First-principles data

the reaction CH3C(CH)(CH3)NH2* → CH3C(C)(CH3)NH2* + H* on Ru(0001) | optB88-vdW//rev-vdW-DF2 (remark: not checked against measurements) | reaction energy (each species adsorbed separately): -0.51 eV
clean (110) facet of Mo, reaction aniline → NHPh* + H* (by N-H scission), in-plane cell area 1.12 nm² | r2SCAN+rVV10 (remark: not checked against measurements) | reaction energy (from the separated reactants to the adsorbed products, with the surface annealed): -3.72 eV